Computed values

Task: estimate the optB86b-vdW result for Ba$_{2}$Nb$_{2}$O$_{7}$ (C2/m) (remark: doubtful: it includes the strain energy of another functional's geometry).
Answer: formation enthalpy -3.06 eV atom⁻¹

Task: estimate the rVV10 result for BaBi$_{2}$O$_{4}$ (R$\bar{3}$m).
Answer: formation enthalpy -1.61 eV atom⁻¹